DFT results

compound, system, method, remark, mean bond length ⟨r⟩ of the stretching bonds [Å], Cartesian harmonic force constant k coupling the two atoms along their bond [eV/Å²], contrib. of named motion to band [%]
"bare α-quartz SiO2(0001), closed by siloxane bridges", "band of the N-C stretch of CH3 bonded to N (mixed with the C-C stretch of CH3 bonded to C; N-C stretch of CH2 bonded to C and N; 5 modes per cell) at the reacting site after the step Hf(NEtMe)4 → Hf(NEtMe)3* + NEtMe*, cell area 1.4 nm²", r2SCAN+rVV10, the product may have lower forms, 1.470, 18.2, 35